Calculated properties

RuO4 adsorbed on OH/H2O-terminated GaN(0001), 3 OH and 1 H2O per 4 top Ga atoms, molecularly adsorbed at 0.95 per nm² by r2SCAN+rVV10 (remark: the slab has an unscreened polarization field; the surface is metastable, as it has a lower form) → deformation energy of the surface 0.06 eV, deformation energy of the adsorbate 0.03 eV, interaction energy of the deformed adsorbate and surface -0.56 eV, nonlocal dispersion term of the adsorption energy -0.24 eV, zero-point energy change on adsorption 0.02 eV, highest harmonic wavenumber of the adsorbate 982 cm-1
MoO2Cl2 adsorbed on Ge(110)-(1×1)-H with monolayer H termination of the top Ge atoms, molecularly adsorbed at 0.74 per nm² by r2SCAN+rVV10 → deformation energy of the surface 0.01 eV, deformation energy of the adsorbate 0.01 eV, interaction energy of the deformed adsorbate and surface -0.39 eV, nonlocal dispersion term of the adsorption energy -0.25 eV, zero-point energy change on adsorption 0.01 eV, highest harmonic wavenumber of the adsorbate 1028 cm-1
O2 on amorphous Si3N4 (4.3 F and 4.3 NH per nm²), molecularly adsorbed at 0.86 per nm² by r2SCAN+rVV10 (remark: one small patch, and a learned potential made the glass; the surface is metastable, as it has a lower form; at best metastable, as a reacted form is lower in r2SCAN+rVV10) → deformation energy of the surface 0.00 eV, deformation energy of the adsorbate 0.00 eV, interaction energy of the deformed adsorbate and surface -0.20 eV, nonlocal dispersion term of the adsorption energy -0.12 eV, zero-point energy change on adsorption 0.02 eV, highest harmonic wavenumber of the adsorbate 1618 cm-1
pyridine adsorbed on Pt(111), with a quarter layer of O in fcc hollows (2×2), molecularly adsorbed at 0.94 per nm² by r2SCAN+rVV10 (remark: at best metastable, as a reacted form is lower in r2SCAN+rVV10) → deformation energy of the surface 0.19 eV, deformation energy of the adsorbate 0.03 eV, interaction energy of the deformed adsorbate and surface -1.67 eV, nonlocal dispersion term of the adsorption energy -0.45 eV
CO2 adsorbed on bare Ta(110), coverage 0.81 per nm², intact by r2SCAN+rVV10 (remark: at best metastable, as a reacted form is lower in r2SCAN+rVV10) → deformation energy of the surface 0.24 eV, deformation energy of the adsorbate 5.45 eV, interaction energy of the deformed adsorbate and surface -8.51 eV, nonlocal dispersion term of the adsorption energy -0.28 eV, zero-point energy change on adsorption -0.04 eV, highest harmonic wavenumber of the adsorbate 1210 cm-1
SiH2(NEt2)2 adsorbed on W(110), with half a layer of O in threefold hollows (2×1), molecularly adsorbed at 0.59 per nm² by r2SCAN+rVV10 (remark: at best metastable, as a reacted form is lower in r2SCAN+rVV10) → deformation energy of the surface 0.65 eV, deformation energy of the adsorbate 1.54 eV, interaction energy of the deformed adsorbate and surface -3.99 eV, nonlocal dispersion term of the adsorption energy -1.01 eV
Cl2/GaAs(110), clean surface, molecularly adsorbed at 0.74 per nm² by r2SCAN+rVV10 (remark: at best metastable, as a reacted form is lower in r2SCAN+rVV10) → deformation energy of the surface 0.14 eV, deformation energy of the adsorbate 0.55 eV, interaction energy of the deformed adsorbate and surface -1.39 eV, nonlocal dispersion term of the adsorption energy -0.19 eV, zero-point energy change on adsorption 0.01 eV, highest harmonic wavenumber of the adsorbate 262 cm-1
acetic acid adsorbed on bare Ni(100), coverage 1.04 per nm², intact by r2SCAN+rVV10 → deformation energy of the surface 0.20 eV, deformation energy of the adsorbate 2.35 eV, interaction energy of the deformed adsorbate and surface -3.87 eV, nonlocal dispersion term of the adsorption energy -0.40 eV